## SnSi4C5 (P3m1, #156)
GFN1-xTB (tight binding) results
elastic constant C13: 80.29 GPa
elastic constant C33: 421.7 GPa
elastic constant C44: 92.60 GPa

## AuCuSn2 (P-3m1, #164)
DFT (PBE) results
elastic constant C13: 53.91 GPa
elastic constant C33: 138.4 GPa
elastic constant C44: 38.69 GPa

## InAuP2 (P-4m2, #115)
DFT (PBE) results
elastic constant C13: 47.46 GPa
elastic constant C33: 52.78 GPa
elastic constant C44: 17.93 GPa
polycrystalline Poisson's ratio ν (Hill average): 0.338
aggregate compressional wave velocity V_P: 3.719 km/s
polycrystalline transverse sound velocity: 1.840 km/s

## Al3SbAs2 (P3m1, #156)
DFT (PBE) results
elastic constant C13: 29.94 GPa
elastic constant C33: 122.0 GPa
elastic constant C44: 30.93 GPa

## Zn6SeS2Te3 (P31m, #157)
DFT (PBEsol) results
elastic constant C13: 33.87 GPa
elastic constant C33: 117.1 GPa
elastic constant C44: 21.65 GPa
polycrystalline Poisson's ratio ν (Hill average): 0.304
aggregate compressional wave velocity V_P: 4.205 km/s
polycrystalline transverse sound velocity: 2.232 km/s

## Ga2LuAlO6 (R3)
DFT (PBE) results
elastic constant C13: 93.86 GPa
elastic constant C33: 251.3 GPa
elastic constant C44: 73.11 GPa
polycrystalline Poisson's ratio ν (Hill average): 0.304
aggregate compressional wave velocity V_P: 6.353 km/s
polycrystalline transverse sound velocity: 3.372 km/s

## Al4TeSeS2 (P3m1, #156)
rVV10 results
elastic constant C13: 12.07 GPa
elastic constant C33: 37.46 GPa
elastic constant C44: 8.43 GPa
polycrystalline Poisson's ratio ν (Hill average): 0.266

## HfSiSe (P4/nmm, #129)
DFT (PBEsol) results
elastic constant C13: 85.68 GPa
elastic constant C33: 192.8 GPa
elastic constant C44: 99.03 GPa

## Hf4S7Se (R3m)
DFT (PBE) results
elastic constant C13: 18.90 GPa
elastic constant C33: 91.94 GPa
elastic constant C44: 26.69 GPa
polycrystalline Poisson's ratio ν (Hill average): 0.221
aggregate compressional wave velocity V_P: 3.683 km/s
polycrystalline transverse sound velocity: 2.203 km/s

## MoSeTe (R3m, #160)
PBE+D3(BJ) results
elastic constant C13: 19.79 GPa
elastic constant C33: 61.01 GPa
elastic constant C44: 27.00 GPa
polycrystalline Poisson's ratio ν (Hill average): 0.202

## Li2SbVO6 (R-3, #148)
vdW-DF-C09 results
elastic constant C13: 116.4 GPa
elastic constant C33: 248.6 GPa
elastic constant C44: 114.2 GPa
polycrystalline Poisson's ratio ν (Hill average): 0.242
aggregate compressional wave velocity V_P: 7.722 km/s
polycrystalline transverse sound velocity: 4.503 km/s

## B4N3P (P-6m2, #187)
DFT-LDA results
elastic constant C13: -0.39 GPa
elastic constant C33: 29.82 GPa
elastic constant C44: 5.54 GPa
polycrystalline Poisson's ratio ν (Hill average): 0.251